According to optB88-vdW//rev-vdW-DF2, cod* -> cyclo[CH2CH2CHCHCH2CHCHCH]* + H* on rhodium (100) (cod: 1,5-cyclooctadiene) (remark: not checked against measurements) has an energy of reaction with all species adsorbed separately of -0.49 eV.